DFT results

formula, case, theory, remark, lower bound on log10 of the TiN(100):SiO₂ uptake-rate ratio at 150 °C, lower bound on log10 of the TiN(100):SiO₂ uptake-rate ratio at 250 °C, lower bound on log10 of the TiN(100):SiO₂ uptake-rate ratio at 350 °C, log10(r_TiN(100)/r_SiO₂) upper bound (150 °C), log10(r_TiN(100)/r_SiO₂) upper bound (250 °C), log10(r_TiN(100)/r_SiO₂) upper bound (350 °C)
pristine TiN(100) against an amorphous SiO₂ surface carrying 4.1 OH groups per nm², "initial uptake of (2,4-dimethylpentadienyl)(ethylcyclopentadienyl)ruthenium after the inhibitor butanethiol (100 Pa; a layer with a one-molecule gap in each cell wherever it stays), precursor partial pressure 10 Pa", transition-state theory on r2SCAN+rVV10 (no better than guessing on published processes), "this method missed its lab check on sticking probabilities; first steps on ideal surfaces, not a film's selectivity; one patch of a glass that a learned potential made; the limits are for a further step that takes 1 s or no time; the slab has a lower form; this approach missed its lab check on selectivity; uptake on SiO2 is rough; uptake on TiN(100) may be too low", -76.3, -55.7, -47.7, -60.0, -48.8, -42.0